Simulation summary

ωB97X-D3(BJ) gives the vapor-phase conversion of SiBr4 and SiH3N(CH3)2 into SiBr3N(CH3)2 and SiH3Br by exchange of ligands an internuclear separation of the reacting Si–Br bond in the first reactant of 2.18 Å, a BO_Mayer(Si–Br) of the reacting bond in reactant 1 of 1.26, a net charge on the Si atom in reactant 1 by Hirshfeld partitioning of 0.25 e, a length of the reacting Si–N bond in the second reactant of 1.72 Å, a Mayer bond order of the reacting Si-N bond in the second reactant of 1.11 and a Hirshfeld charge on Si in the second reactant of 0.34 e. ωB97X-D3(BJ) gives the gas-phase insertion SiBr4 + SiCl2 → SiBr3SiBrCl2 an internuclear separation of the reacting Si–Br bond in the first reactant of 2.18 Å, a BO_Mayer(Si–Br) of the reacting bond in reactant 1 of 1.26 and a net charge on the Si atom in reactant 1 by Hirshfeld partitioning of 0.25 e. ωB97X-D3(BJ) predicts that the MoBr4 + SiH2Cl2 → MoBr3Cl + SiH2BrCl ligand-exchange transition state in the gas phase (on the triplet surface) has a length of the forming Si–Br bond of 2.52 Å and a Mayer bond order of the forming Si-Br bond of 0.61. B3LYP-D4/C-PCM gives aqueous SiH(SiH3)2-Br (before any attack on the bond shown by the dash) an interatomic distance r(Si-Br) for the bond to the departing group of 2.293 Å. ωB97X-D3(BJ) predicts that the SiBr4 + SiH3N(CH3)2 → SiBr3N(CH3)2 + SiH3Br ligand-exchange transition state in the gas phase (singlet pathway) has a length of the forming Si–Br bond of 2.50 Å and a Mayer bond order of the forming Si-Br bond of 0.63.